Computed values

Crystal  Symmetry  System  Theory  Result
SrIrGe3  I4mm  -  r2SCAN  density of states within about 0.2 eV of the Fermi energy 0.323 states/eV per atom
C6H3Cl3  C2/c, no. 15  -  r2SCAN+D3(BJ)  calculated VBM–CBM gap 3.95 eV
Cu6InSn  P-6m2, no. 187  -  r2SCAN  cell parameter a 5.497 Å; cell parameter along the c axis 4.278 Å; theoretical density 9.119 g/cm3; average nearest-neighbour interatomic distance 2.605 Å; shortest Cu nearest-neighbour distance 2.564 Å; distance from Cu to its farthest first-shell neighbor 2.933 Å
chalcopyrite cadmium tin arsenide  -  -0.75% (110) biaxial strain  PET-OMat-S (machine-learned potential)  V/N 29.3 Å³/atom
IFCl2  P-1, no. 2  -  rVV10  conduction-band effective mass 0.69 m₀
Sc4Ta3NbO16  C2, no. 5  -  HSE06  calculated VBM–CBM gap 5.02 eV
VNbS2Se2  P-3m1, no. 164  -  rev-vdW-DF2  density of states within about 0.2 eV of the Fermi energy 0.604 states/eV per atom; near-E_F spin polarization -1.38 %; maximum local spin moment 0.538 μ_B
Pt2Si3  P63/mmc, no. 194  uniaxial [11-20] strain of +0.5%  r2SCAN  density of states within about 0.2 eV of the Fermi energy 0.253 states/eV per atom; elastic strain energy 0.125 meV atom⁻¹; longitudinal stress in uniaxial tension (+) or compression (−) 0.546 GPa